Calculated properties

According to LDA, Ge in Si(001) exposed to H at Δμ_H = −0.38 eV has a surface energy of 0.690 J/m², a clearing potential of -1.05 eV and a distance to a phase boundary of 0.18 eV.